Simulation summary

| crystal | symmetry | theory | computed electronic band gap [eV] |
|---|---|---|---|
| In2SSe2 | I4_1md, no. 109 | HSE06 hybrid DFT | 2.35 |